TiTaN2 (P-6m2, No. 187), under 2 GPa pressure; revPBE; near-Fermi-level density of states (DOS, window half-width ≈ 0.2 eV) 0.433 states/eV per atom; average electron speed at the Fermi level 3.881 10⁵ m/s
AuZn (Fd-3m, No. 227); r2SCAN; near-Fermi-level density of states (DOS, window half-width ≈ 0.2 eV) 0.235 states/eV per atom; average electron speed at the Fermi level 14.99 10⁵ m/s